DFT results

[HSE06 hybrid DFT] baddeleyite (ZrO₂), Tc-for-Zr substitution (Tc_Zr), charge +1, spin 1, about C1 symmetry, nucleus: Tc with 7 O at 1.92 to 2.17 Å, part of the defect and with the most spin (remark: transition-metal guests' couplings missed their lab check; the orbital term is left out, and may be large): isotropic hyperfine coupling constant a_iso of ⁹⁹Tc = -333 MHz, technetium-99 anisotropic hyperfine coupling b (A∥ = a + 2b) = 38.4 MHz
[HSE06 hybrid DFT] MgO in Fm-3m, Tc-for-Mg substitution (Tc_Mg), charge +3, spin 1, about D4h symmetry, nucleus: Tc with 6 O at 1.93 to 2.01 Å, part of the defect and with the most spin (remark: transition-metal guests' couplings missed their lab check; the orbital term is left out, and may be large): isotropic hyperfine coupling constant a_iso of ⁹⁹Tc = -335 MHz, technetium-99 anisotropic hyperfine coupling b (A∥ = a + 2b) = 68.2 MHz